First-principles data

gas-phase electron-impact dissociative ionization e + CH<sub>3</sub>CF=CH<sub>2</sub> → H⁺ + CH<sub>2</sub>CFCH<sub>2</sub> + 2e, parent molecule: 2-fluoropropene | ωB97M-V//ωB97X-D3(BJ) | E<sub>th</sub> (thermochemical, 0 K): 17.24 eV
a Si vacancy near the interface of SiO2 on the polar faces of 4H-SiC, 1.3 Å into the 4H-SiC from interface 2, the C face, (000-1), of 4H-SiC against SiO2, at a site bonded to 4 C | r2SCAN (remark: one site in one model; the defect moves or rebonds away from this site; the same calculation in HSE06 missed its lab check) | defect effective U parameter centered on charge state +1: 1.46 eV | defect effective U parameter centered on charge state 0: -0.28 eV | defect effective U parameter centered on charge state -1: 1.17 eV | defect effective U parameter centered on charge state -2: 1.43 eV
non-crystalline In–Ga–Zn oxide with [In]:[Ga]:[Zn] = 5:1:3, O atom (neighbours Zn at 2.05 Å (which has 5 O), Zn at 2.21 Å (4 O), In at 2.23 Å (6 O), In at 2.37 Å (6 O); 2.5 Å from the defect) at interstitial H (charge 0; as H on metal; nearest metals Zn at 1.7 Å, In at 2.2 Å, Zn at 2.6 Å, Ga at 3.0 Å and Ga at 3.2 Å) | LAK on r2SCAN geometries (remark: a learned potential made the glass; the structure isn't a minimum in HSE06; this form is never the stable one in HSE06) | A<sub>iso</sub>(¹⁷O): -41.5 MHz | ¹⁷O hyperfine tensor eigenvalue closest to zero: -17.6 MHz | intermediate-magnitude principal value of the ¹⁷O hyperfine tensor: -18.3 MHz | largest-magnitude principal value of the ¹⁷O hyperfine tensor: -88.6 MHz
SiHBr* → SiH* + Br* on C49 TiSi<sub>2</sub>(021) (Si-terminated, a < c < b setting) | optB88-vdW//rev-vdW-DF2 (remark: the same calculation in rev-vdW-DF2 missed its lab check) | forward activation barrier from the adsorbed reactant: 0.16 eV
reaction Mo((CH3)3CNH)N* → Mo((CH3)3CN)N* + H* on Mo/N-terminated β-Mo2N(001) | optB88-vdW//rev-vdW-DF2 (remark: the same calculation in rev-vdW-DF2 missed its lab check) | forward activation barrier from the adsorbed reactant: 1.07 eV
sublimation 1/3 Cu3(C5ClF6N2)3(s) → CuC5ClF6N2(g) (C5ClF6N2 has SMILES FC(F)(F)c1n[n-]c(C(F)(F)F)c1Cl), molecular crystal in P-1 with Z = 2 in the primitive cell, ordered approximant of a disordered structure | rev-vdW-DF2 (remark: this method missed its lab check on differences between like compounds; this functional's sublimation energies depend on the pseudopotentials) | vibrationless sublimation energy Δ<sub>sub</sub>E at 0 K: 298.7 kJ mol⁻¹ | approximate solid-to-gas enthalpy change at 298 K (static energy change − 2RT): 293.7 kJ mol⁻¹
gas-phase reaction Ti(CH3CH(CH3)O)4 → Ti(CH3CH(CH2)O)(CH3CH(CH3)O)2 + CH3CH(CH3)OH | optB88-vdW//PBE0-D3(BJ) (remark: the same calculation in ωB97M-V missed its lab check on main-group barriers; the saddle lies below the separated products) | activation enthalpy ΔH‡ at 298 K, one step: 190.2 kJ mol⁻¹
amorphous InGaO_x (In/Ga = 1/1), In atom (bonded to 5 O; 2.92 Å from the defect) at interstitial H (charge -1; as H on metal; nearest metals In at 1.9 Å, In at 2.0 Å, Ga at 2.6 Å, In at 2.9 Å and Ga at 3.4 Å) | LAK on r2SCAN geometries (remark: such values missed their lab check, which had only other elements; a learned potential made the glass; usually not the lowest form at this charge; includes a lasting rearrangement of the glass) | C_Q (e²qQ/h) of ¹¹⁵In: 334 MHz